Computed values

Calculations on an O atom (bonded to 1 In, 1 Ga and 1 Zn; 3.60 Å from the defect) at interstitial H (charge +1; as a hydroxyl; nearest metals Zn at 2.4 Å, In at 2.6 Å, In at 2.9 Å, In at 3.1 Å and Ga at 3.2 Å) in amorphous InGaZnO4 of low density (5.24 g/cm³) with LAK on r2SCAN geometries (remark: such values missed their lab check; a learned potential made the glass) yield a ¹⁷O NMR quadrupolar coupling parameter C_Q of 4.62 MHz.